{"formula": "amorphous Al2O3 with 7.2 OH/nm²", "case": "Mo(CO)6 adsorbed on a full inhibitor layer of iodoethane (bound by EtI + H* → C2H5* + HI; 4.5 per nm²), less one molecule per cell,, slab cell with a surface area of 1.11 nm²", "xc": "transition-state theory on r2SCAN+rVV10", "remark": "not checked against measurements; one patch of a glass that a learned potential made; the slab has a lower form; with estimated vibrations", "activation energy for molecular desorption from the Arrhenius equation at 250 °C [eV]": 0.48, "base-10 logarithm of the Arrhenius A factor for non-dissociative desorption in s⁻¹ at 250 °C": 16.4, "log10(k_des/s⁻¹) for molecular desorption at 150 °C": 10.7, "log10(k_des/s⁻¹) for molecular desorption at 250 °C": 11.8, "log10(k_des/s⁻¹) for molecular desorption at 350 °C": 12.5}
{"formula": "amorphous Si3N4 film surface with NH2 and NH site densities of 4.3 and 4.3 nm⁻², respectively", "case": "tricarbonyl(2,3-dimethylbutadiene)ruthenium adsorbed on a full inhibitor layer of acetic acid (bound by AcOH + NH2* → C2H3O2* + NH3; 4.3 per nm²), less one molecule per cell,, slab cell with a surface area of 1.16 nm²", "xc": "transition-state theory on optB88-vdW//r2SCAN+rVV10", "remark": "not checked against measurements; one patch of a glass that a learned potential made; the slab has a lower form; with estimated vibrations", "activation energy for molecular desorption from the Arrhenius equation at 250 °C [eV]": 0.84, "log10(k_des/s⁻¹) for molecular desorption at 150 °C": 8.4, "log10(k_des/s⁻¹) for molecular desorption at 250 °C": 10.4, "log10(k_des/s⁻¹) for molecular desorption at 350 °C": 11.6}
{"formula": "amorphous HfO2 with 6.7 OH/nm²", "case": "benzotriazole adsorbed, slab cell with a surface area of 1.19 nm²", "xc": "transition-state theory on rev-vdW-DF2//r2SCAN+rVV10", "remark": "not checked against measurements; one patch of a glass that a learned potential made", "activation energy for molecular desorption from the Arrhenius equation at 250 °C [eV]": 1.28, "log10(k_des/s⁻¹) for molecular desorption at 150 °C": 3.2, "log10(k_des/s⁻¹) for molecular desorption at 250 °C": 6.1, "log10(k_des/s⁻¹) for molecular desorption at 350 °C": 8.1, "log10(k_des/s⁻¹) for molecular desorption at 450 °C": 9.5}
{"formula": "amorphous SiO2 with 4.1 OH per nm²", "case": "Mo(CO)6 adsorbed on a full inhibitor layer of butylphosphonic acid (bound by BuPO3H2 + OH* → PC4H10O3* + H2O; 3.4 per nm²), 1.45 nm² cell", "xc": "transition-state theory on ωB97M-V//r2SCAN+rVV10", "remark": "not checked against measurements; one patch of a glass that a learned potential made; the slab has a lower form; with estimated vibrations", "activation energy for molecular desorption from the Arrhenius equation at 250 °C [eV]": 0.67, "log10(k_des/s⁻¹) for molecular desorption at 150 °C": 8.4, "log10(k_des/s⁻¹) for molecular desorption at 250 °C": 10.0, "log10(k_des/s⁻¹) for molecular desorption at 350 °C": 11.0}